DFT results

Formula, Space group, System, Functional, Remark, Result
alpha-quartz SiO2, P3_221, sulfur–sodium defect pair (S_O–Na_i), HSE, S_O–Na_i(+3) may not be converged; the host may rearrange around S_O–Na_i(+3); S_O(+2) may not be converged; the host may rearrange around S_O(+2), binding energy (positive if they attract) (Fermi level at the valence band's top) -1.75 eV
ZnTe (zinc telluride), -, "Ta_i migration, +2 charge state, unpaired electrons: 3", r²SCAN, "The search reached its limit of time before it had tried every likely hop, so a lower path is likelier than usual; If the spin changes on the way, to 1 unpaired electrons, the barrier in r2SCAN could be as low as 1.74 eV; this method missed its lab check", migration barrier (in all three dimensions) 1.87 eV
MgSb2F12, C2, -, r2SCAN+rVV10, -, energy of formation -2.78 eV/atom
Sr0.083Ca0.917Ta2O6, Pnma, randomly mixed alloy, HSE, -, computed band gap 5.13 eV
LaRhCoGe2, I4/mmm, randomly mixed alloy, r²SCAN, -, mixing energy 0.7 meV/atom; interaction parameter 0.007 eV per shared site; density 8.18 g/cm³; volume above Vegard's law 0.5 %
tetragonal YOF(100) surface, -, "top layer YOF, then YOF, from the bulk band edges", HSE, -, ionization energy 6.03 eV
Er3CuSnS7, P63, "Er on Sn's site, in the growth that favours it most", r2SCAN with HSE06 band edges, further charges may be stable, formation energy with Fermi level in mid gap 1.30 eV
Ca3Cu2O4Cl2, I4/mmm, "(001) surface, ending in Cl over Ca, from the bulk band edges", HSE, -, ionization energy 6.82 eV
FeCl2·2H2O(110) surface, C2/m, "top layer H, then ClO", r2SCAN+U+rVV10, -, outer atoms move out from slab middle (H) -0.28 Å
ZnO (zinc oxide), -, silver–lithium defect pair (Ag_Zn–Li_i), r²SCAN, -, binding energy (positive if they attract) (Ag_Zn(0) + Li_i(+1) → Ag_Zn–Li_i(+1)) 0.36 eV; binding energy (positive if they attract) (Ag_Zn(-1) + Li_i(+1) → Ag_Zn–Li_i(0)) 0.83 eV
La2MgPtO6, P21/c, "N on O's site, site 4e at 0.26 0.71 0.04", DD-RSH-CAM, -, transition level above valence band (+1/0) 1.61 eV; transition level below conduction band (+1/0) 3.43 eV; transition level above valence band (0/-1) 2.52 eV; transition level below conduction band (0/-1) 2.52 eV
V1.5Mo1.5Si, Pm-3n, randomly mixed alloy, r²SCAN, -, volume 13.7 Å³/atom
Zr5Pb3S (zirconium lead sulfide), P6_3/mcm, isolated Ca solute atom, r²SCAN, it replaces Zr, heat of solution at saturation 0.41 eV; change of volume 7.9 Å³ per solute atom
β-Cs2I4O11, -, "barium-on-cesium substitution (Ba_Cs), 4e site (0.12, 0.25, 0.06), in equilibrium with the decomposition products of the host", r2SCAN with HSE06 band edges, -, formation energy with Fermi level at valence band top (charge +1) -0.61 eV; formation energy with Fermi level at valence band top (charge 0) 2.43 eV; formation energy with Fermi level at valence band top (charge -1) 4.88 eV
La3Ni3Si7 (lanthanum nickel silicide), Amm2, "(001) surface, top layer Ni, then 2 Si", r²SCAN, -, work function 4.54 eV
Sr2YAg5S6, C2/m, "N on S's site, site 4i at 0.13 0 0.45, in the growth that favours it most", r2SCAN with HSE06 band edges, further charges may be stable, formation energy with Fermi level in mid gap 3.68 eV
ThNBr, P4/nmm, bromine vacancy (V_Br), r2SCAN+rVV10 with HSE06 band edges, further charges may be stable, emission width at 300 K (hole capture at charge 0) 0.43 eV
Nb3VSn2C2, P3m1, "(0001) surface, ending in Sn over Nb, C, Nb, Sn and Nb", r²SCAN, -, work function 5.00 eV
h-BN, -, aluminum–boron defect pair (Al_B–B_N), PBE0, -, binding energy (positive if they attract) (Al_B(0) + B_N(0) → Al_B–B_N(0)) 0.69 eV; binding energy (positive if they attract) (Al_B(0) + B_N(-1) → Al_B–B_N(-1)) 0.61 eV; binding energy (positive if they attract) (Al_B(0) + B_N(-2) → Al_B–B_N(-2)) 0.54 eV
polar orthorhombic HfO2, -, "fluorine–vacancy pair moving on the oxygen sublattice, +1 charge state", r²SCAN, "At the highest saddle the closed shell isn't the lowest electronic state; If the spin changes on the way, to 2 unpaired electrons, the barrier in r2SCAN could be as low as 2.42 eV; If the spin changes on the way, to 2 unpaired electrons, the barrier in HSE06 could be as low as 2.57 eV; In r2SCAN, in the smaller cell, this record's own spin lies at only 1.73 eV at the highest saddle of the path with 2 unpaired electrons; this method missed its lab check", migration barrier (along [0 0 1]) 2.74 eV
weberite-type La3TaO7, -, "oxygen vacancy (V_O), 16h position, fractional coordinates 0.12, 0.32, 0.53, optimal growth conditions for forming this defect", r2SCAN with HSE06 band edges, "further charges may be stable; By its imaginary polar vibration the perfect crystal would distort at 0 K, and these numbers are for the undistorted form", formation energy with Fermi level at valence band top (charge +2) -6.83 eV; formation energy with Fermi level at valence band top (charge +1) -2.70 eV; formation energy with Fermi level at valence band top (charge 0) 1.73 eV; formation energy with Fermi level at valence band top (charge -1) 6.09 eV
CaMg3SiN4(110) surface, I4_1/a, "top layer Ca, then Ca and N", r²SCAN, -, outer atoms move out from slab middle (Ca) 0.07 Å
α-cristobalite GeO2(001) surface, -, "top layer O, then Ge, from the bulk band edges", r²SCAN, -, ionization energy 10.12 eV
Zn2Si2As3P, C2, "aluminum-on-silicon substitution (Al_Si), under the most favorable growth conditions for the defect", r2SCAN with HSE06 band edges, -, formation energy with Fermi level in mid gap -0.14 eV